Computed values

[r²SCAN+rVV10] aminated monoclinic HfO2(001), with 3.8 bridging NH2 and 3.8 bridging OH per nm², band of the symmetric N-H stretch of NH2 bonded to two Hf (4 modes per cell), 1.1 nm² cell: mean bond distance of the stretching bonds = 1.014 angstrom, bond-parallel Cartesian force constant k_∥ between the two bonded atoms = 40.9 eV/Å²